| Formula | Symmetry | Case | Functional | Remark | Result |
|---|---|---|---|---|---|
| interstitial H near the interface of amorphous La2O3 on amorphous SiO2 | - | 1.6 Å into the amorphous La2O3 from interface 2, bonded to 1 La + 1 O at charge +1, bonded to 4 La at charge -1 | HSE | one site in one model; a metastable level; the H stays a proton, with its electrons on the stack's own atoms; this method missed its lab check | E − E_V of amorphous La₂O₃ for the vertical 0 → +1 transition 3.12 eV; energy gained by relaxing the defect in charge state +1 from the geometry of charge state 0 1.05 eV; configuration coordinate displacement ΔQ for the +1/0 transition 5.3 amu^½ Å |
| a-Ga₂O₃ | - | Ga atom (bonded to 4 O at 1.80 to 1.91 Å), defect-free quenched configuration #6 | r2SCAN with semicore states | such values missed their lab check; a learned potential made the glass | ⁷¹Ga C_Q -19.9 MHz |
| zircon-type HfSiO₄ | - | P dopant on a Si site adjacent to a Si-on-Hf antisite defect, charge 0, spin 1/2, about C1 symmetry, nucleus: O with 2 Si at 1.66 to 1.78 Å and 1 Hf at 2.36 Å, 1.78 Å from the atom with the most spin | HSE | - | ¹⁷O HFC principal value A_ii (lowest in magnitude) -90.5 MHz; intermediate-magnitude principal value of the ¹⁷O hyperfine tensor -90.8 MHz; principal component of A(¹⁷O) with the largest absolute value -114 MHz; core correction A_1c to the ¹⁷O Fermi-contact hyperfine coupling 4.58 MHz |
| aqueous reaction between SiF(NH₂)₂(N(SiH₃)₂) and H₂O₂ yielding SiF(NH₂)₂(OOH) plus SiH₃(NHSiH₃) | - | pure water as a continuum only, non-dissociated solutes at 1 mol/L | DLPNO-CCSD(T)/CBS//B3LYP-D4 plus ωB97M-V/SMD solvation | checked against only a few measurements | ΔG at 25 °C -19.6 kJ mol⁻¹ |
| N replacing O near the interface of an amorphous HfO₂ layer on amorphous InGa₃Zn₂O₈ | - | 5.5 Å into the amorphous HfO2 from interface 1, at a site bonded to 4 Hf, Fermi level at the VBM of amorphous InGa3Zn2O8, against N2 molecules and O2 molecules | r²SCAN | one site in one model; includes a wider rearrangement of the stack; not converged with the cell's size; not checked against measurements | E_form(q = +5) -2.42 eV; E_form(q = +4) -1.23 eV |
| adsorbed layer of Si atoms on Rh(100) | - | surface cell area 1.16 nm² | rev-vdW-DF2 | - | surface work function at 0.9 adsorbates/nm² 5.32 eV; average QTAIM (Bader) charge per adsorbate at 0.9 nm⁻² 0.76 e; surface work function at 2.6 adsorbates/nm² 5.20 eV; average QTAIM (Bader) charge per adsorbate at 2.6 nm⁻² 0.75 e; surface work function at 5.2 adsorbates/nm² 4.89 eV; average QTAIM (Bader) charge per adsorbate at 5.2 nm⁻² 0.76 e |
| product complex for the gas-phase abstraction reaction CrO₂Cl₂ + CH₃ → CrO₂Cl + CH₃Cl | - | S = 1/2 | PBE0-D3(BJ)//ωB97X-D3(BJ) | not checked against measurements | enthalpy minus the summed enthalpies of the isolated reactants, all at 298 K -156.1 kJ mol⁻¹ |
| GaAs | - | Fe interstitial, charge +2, spin 2, about C3v symmetry, nucleus: As with 4 Ga at 2.51 to 2.52 Å and 1 Fe at 2.61 Å, 2.61 Å from the atom with the most spin | DD-PBE0 on HSE06 geometries | rough, as it's sensitive to the k-mesh | arsenic-75 quadrupolar coupling constant C_Q -5.08 MHz |
| Si2H6 adsorbed on Si-terminated Mo3Si(110) precovered with 3.7 N(CH3)2 per nm² | - | 1.35 nm² cell | rev-vdW-DF2 | the layer rearranges into a higher form than its reference, and a lower one may exist; an adsorbate has partly split; an adsorbed state may be short-lived; the search may have missed a lower arrangement of the layer | adsorbate net charge from Bader charge analysis -0.58 e; Δφ on adsorption 0.50 eV; wavenumber of the stiffest harmonic adsorbate mode 2090 1/cm |
| Si(001)-(2×1):H | - | neutral Sb atom on Si's site, 2.36 nm² supercell | rev-vdW-DF2//r2SCAN+rVV10 | r2SCAN+rVV10 missed its lab check; a state is metallic, and so sensitive to the k-mesh | sixth-layer segregation energy relative to the ninth layer, negative if favourable 0 eV; segregation energy from the ninth atomic layer to the top atomic layer, with that site's H gone to the gas as ½ H2 (negative if favourable) -1.28 eV |
| a-In–Ga–Zn–O with cation ratio In:Ga:Zn = 1:4:1 | - | O atom (bonded to 1 In, 1 Ga and 1 Zn; 3.74 Å from the defect) at an O vacancy with one H 2.6 Å away (charge -1; as H on metal; the missing O was bonded to 1 In and 2 Ga; the metals nearest to the vacant site are Ga at 1.4 Å, In at 1.9 Å, Ga at 2.1 Å, Zn at 3.1 Å and Ga at 3.4 Å) | LAK on r2SCAN geometries | such values missed their lab check; a learned potential made the glass; metals trap two of the electrons, and in HSE06 such forms are almost never as stable as charge +1 | electric quadrupole coupling constant C_Q of the O-17 nucleus 5.28 MHz |
| rutile SnO2 | P42/mnm | N on O's site, net spin 2 μB at charge +3 and 1 μB at charge +2 | HSE | it has rearranged away from the named sites; one charge is never the lowest (negative U); such energies were too low in their lab check | vertical luminescence energy for conduction-band electron capture, initial defect charge +3 0.51 eV; optical ionization energy (vertical) for hole detrapping from charge +3 2.35 eV |